monoclinic Na<sub>3</sub>Zn<sub>2</sub>SbO<sub>6</sub> in C2/m
functional: r2SCAN meta-GGA
elastic shear modulus: 63 GPa
modulus of elasticity: 159 GPa